Compound, Symmetry, Case, Theory, Remark, VBM depth below vacuum [eV]
tetragonal RbKSc₂As₂O(100), I4mm, 8.7 Å film, HSE12s, -, 2.1
Bi2Te2Se, P21/m, "(010) surface, 6.5 Å film", PBEsol, doubtful: the cell's symmetry or starting geometry may have kept it from a lower structure, 4.9
BaCaAsF, -, "(101) film, about 8 Å thick (on the ordered crystal's own axes), with Pb for the outermost Ca", LDA, -, 4.0
rhombohedral ordered Ga₀.₇₅Al₀.₂₅P₀.₅Sb₀.₅(11-20), R3m, 4.1 Å film, r2SCAN, -, 5.5
hexagonal SrAuAs(11-20), P-6m2, 8.8 Å film, HSE12s, doubtful: this k-mesh is coarse for a metal, 3.6
monoclinic SrTlO₂Br(001), P2₁/m, 16.4 Å film, r2SCAN, -, 5.5
monoclinic AgH₃NBr(010), P2₁/m, 11.8 Å film, r2SCAN+D3(BJ)-ATM, -, 5.4
In2W3O12, Pbcn, "(100) surface, 13.5 Å film", optB86b-vdW, -, 8.3
orthorhombic CaZn₂Sb₂(110), Amm2, 12.2 Å film, PBEsol, "doubtful: the cells may differ in a second way, such as a distortion that only some of them made, so their differences needn't come from the stated change", 4.2
ScOI, -, sheet, HISS, -, 6.7
tetragonal germanium(100), P4₃2₁2, "5.9 Å film, hydrogen-capped", PBEsol, -, 5.1
rhombohedral ordered In₀.₄Ga₀.₆P₀.₂Sb₀.₈(11-20), R3m, 8.7 Å film, HSE12s+SOC, -, 5.0
CaZrP₂, -, "(11-20) film, about 9 Å thick (on the ordered crystal's own axes), with Cd for the outermost Ca", r2SCAN, -, 4.7
cubic strontium fluorotitanate(110), Fm-3m, 9.1 Å film, HSE06, -, 9.5
MgHgS2, Pmc21, "(010) surface, 14.0 Å film", r2SCAN+rVV10, -, 6.5
rhombohedral BiSbSeTe₂, R3m, "sheet, 1 layer", HSE06, doubtful, 5.9